Computed values

When ZnInGaTe4 (zinc indium gallium telluride) (I-4) is calculated with GGA-PBEsol (remark: doubtful), the electron effective mass is 0.09 m0.